Computed values

Compound & Case & Theory & Remark & Formation energy (against Ir(CH2CHCHCH2)Cp(g)) [eV] & ΔΔE_ads vs. clean surface (positive = weaker binding) [eV] \\
\hline
Ir(CH2CHCHCH2)Cp adsorbed on Ir(211) precovered with 7.7 CO per nm² & surface cell area 1.82 nm² & RPBE//rev-vdW-DF2 & the same calculation in rev-vdW-DF2 missed its lab check on clean surfaces & 0.56 & 2.40 \\